With DFT (r2SCAN), we obtain for tetragonal Nb4N5 (space group I4/m) a square root of the c-axis mean-square displacement (MSD) of Nb at 298 K of 0.063 angstrom, a √⟨u_⊥c²⟩ of Nb at 298 K of 0.058 angstrom, a square root of the c-axis mean-square displacement (MSD) of N at 298 K of 0.062 angstrom and a √⟨u_⊥c²⟩ of N at 298 K of 0.062 angstrom.